First-principles data

At the r2SCAN level, the Zr-H pair (Zr on Cu's site and interstitial H) in Cu (Fm-3m) (108-site supercell, 4.07 Å apart, sharing 1 host neighbour, H beside 6 Cu) shows a minimum H-Cu distance of 1.79 Å.